First-principles data

- HfTi2AlN in P4/mmm: r2SCAN meta-GGA ε″ (interband, 3 eV) 18, ε″ (interband, 5 eV) 6.3
- ICl5 in Pm: r²SCAN+rVV10 ε″ (interband, 0.5 eV) 8.4, ε″ (interband, 0.75 eV) 8.3, ε″ (interband, 1 eV) 5.5, ε″ (interband, 1.25 eV) 2.4, ε″ (interband, 1.5 eV) 2.4, ε″ (interband, 2 eV) 1.9
- Ag5In in Amm2, #38: r2SCAN meta-GGA ε″ (interband, 3 eV) 3.3, ε″ (interband, 5 eV) 3.6
- Nb14AlSn in P4/mmm: r2SCAN meta-GGA ε″ (interband, 0.5 eV) 81, ε″ (interband, 0.75 eV) 52, ε″ (interband, 1 eV) 54, ε″ (interband, 1.25 eV) 50, ε″ (interband, 1.5 eV) 37, ε″ (interband, 2 eV) 24
- Mg4NiCu3 in P4/mmm: r2SCAN meta-GGA ε″ (interband, 3 eV) 6.0, ε″ (interband, 5 eV) 3.7
- TaPd9Zn2 in P4/mmm, #123: r2SCAN meta-GGA ε″ (interband, 3 eV) 14, ε″ (interband, 5 eV) 5.9
- Mg2Ni6B in Fm-3m, #225: r2SCAN meta-GGA ε″ (interband, 3 eV) 8.4, ε″ (interband, 5 eV) 7.7
- Sr3Ag2In3 in Cmcm, #63: r2SCAN meta-GGA ε″ (interband, 0.5 eV) 82, ε″ (interband, 0.75 eV) 50, ε″ (interband, 1 eV) 27, ε″ (interband, 1.25 eV) 20, ε″ (interband, 1.5 eV) 19, ε″ (interband, 2 eV) 13
- Nb3V in Fm-3m: r2SCAN meta-GGA ε″ (interband, 0.5 eV) 150, ε″ (interband, 0.75 eV) 98, ε″ (interband, 1 eV) 56, ε″ (interband, 1.25 eV) 34, ε″ (interband, 1.5 eV) 23, ε″ (interband, 2 eV) 24
- TaZn in P4/mmm: r2SCAN meta-GGA ε″ (interband, 3 eV) 20, ε″ (interband, 5 eV) 11
- MnTeF2 in R-3m: r²SCAN+U+rVV10 ε″ (interband, 3 eV) 1.9, ε″ (interband, 5 eV) 0.31
- BaZn2In9 in P6/mmm, #191: r2SCAN meta-GGA ε″ (interband, 0.5 eV) 122, ε″ (interband, 0.75 eV) 83, ε″ (interband, 1 eV) 74, ε″ (interband, 1.25 eV) 53, ε″ (interband, 1.5 eV) 46, ε″ (interband, 2 eV) 25
- La2W2N5 in P4/mmm: r2SCAN meta-GGA ε″ (interband, 0.5 eV) 13, ε″ (interband, 0.75 eV) 16, ε″ (interband, 1 eV) 16, ε″ (interband, 1.25 eV) 12, ε″ (interband, 1.5 eV) 14, ε″ (interband, 2 eV) 9.7
- CaPd2Sn2 in C2/m, #12: r2SCAN meta-GGA ε″ (interband, 3 eV) 8.7, ε″ (interband, 5 eV) 6.0
- NiRhB in C2/m, #12: r2SCAN meta-GGA ε″ (interband, 3 eV) 13, ε″ (interband, 5 eV) 8.0
- CaRhIn2 in Cmcm: r2SCAN meta-GGA ε″ (interband, 3 eV) 11, ε″ (interband, 5 eV) 5.8